{"formula": "In3GdYb2", "sg": "P-3m1, No. 164", "xc": "PET-OMat-S (machine-learned potential)", "remark": "doubtful: the cell and its end members may not have kept one structure", "energy of mixing from YbIn and GdIn in the Pm-3m structure [meV/atom]": 1.075}